AlInAu₃ (010) surface (space group P2₁/m), 6.4 Å slab / DFT-LDA / average DOS within approximately ±0.2 eV of the Fermi level 0.391 states/eV per atom
Ni₃Sb (100) surface (space group I4/mmm), 5.5 Å slab / HISS / average DOS within approximately ±0.2 eV of the Fermi level 0.477 states/eV per atom
Al₃PdCo₂Zr₃ (10-10) surface (space group P-62m), 18.0 Å slab / DFT-LDA / average DOS within approximately ±0.2 eV of the Fermi level 0.743 states/eV per atom
Sc₅As₄Se (010) surface (space group Immm), 8.1 Å slab / HSE / average DOS within approximately ±0.2 eV of the Fermi level 0.227 states/eV per atom
MnFe3PtNi3 (space group P4mm) / GGA-PBEsol / average DOS within approximately ±0.2 eV of the Fermi level 0.797 states/eV per atom / near-EF spin polarization -33.02 % / shear modulus (VRH average) 96.19 GPa / modulus of elasticity (Hill average) 248.3 GPa / elastic constant C11 353.2 GPa / elastic constant C12 60.18 GPa
AlNiSc₂ (space group P4/mmm) / HSEsol / average DOS within approximately ±0.2 eV of the Fermi level 0.473 states/eV per atom / average Fermi velocity 4.691 10⁵ m/s
SnMoTi (110) surface (space group I4/mmm), 4.4 Å slab / HSE / average DOS within approximately ±0.2 eV of the Fermi level 0.592 states/eV per atom
Al₄CuAg₂Ir (space group P3m1) / GGA-PBEsol / average DOS within approximately ±0.2 eV of the Fermi level 0.234 states/eV per atom / shear modulus (VRH average) 40.39 GPa / modulus of elasticity (Hill average) 110.0 GPa / elastic constant C11 203.8 GPa / elastic constant C12 113.2 GPa / elastic constant C13 90.40 GPa
GaNi₂P (010) surface (space group P2₁/c), 8.4 Å slab / HSE / average DOS within approximately ±0.2 eV of the Fermi level 0.375 states/eV per atom
Al₅Pd₂Ba (010) surface (space group Immm), 7.3 Å slab / r2SCAN+SOC / average DOS within approximately ±0.2 eV of the Fermi level 0.610 states/eV per atom
Al₃PdSr (100) surface (space group I4mm), 8.7 Å slab / optB88-vdW (remark: doubtful) / average DOS within approximately ±0.2 eV of the Fermi level 0.488 states/eV per atom
In₂Pd₄Ca, (100) film, around 12 Å in thickness, indices relative to the ordered structure's axes / DFT-LDA / average DOS within approximately ±0.2 eV of the Fermi level 0.419 states/eV per atom
RuNi2Cu2Al5, (110) film, about 8 Å thick (on the ordered crystal's own axes), with Pt for the outermost Al / r²SCAN / average DOS within approximately ±0.2 eV of the Fermi level 0.596 states/eV per atom
Co3PtNi2, (100) film, about 11 Å thick (on the ordered crystal's own axes), with Fe for the outermost Ni / GGA-PBEsol / average DOS within approximately ±0.2 eV of the Fermi level 1.197 states/eV per atom / near-EF spin polarization -68.42 % / maximum spin magnetic moment on a single atom 2.905 μ_B
Rh4CoNi5 (space group C2/m) / GGA-PBEsol / average DOS within approximately ±0.2 eV of the Fermi level 1.593 states/eV per atom / near-EF spin polarization -12.09 % / shear modulus (VRH average) 115.0 GPa / modulus of elasticity (Hill average) 297.9 GPa / maximum spin magnetic moment on a single atom 1.726 μ_B / Poisson's ratio (Hill) 0.295
NiCu2 (space group P-3m1), (0001) surface, 18.4 Å film / MS-B86bl / average DOS within approximately ±0.2 eV of the Fermi level 0.597 states/eV per atom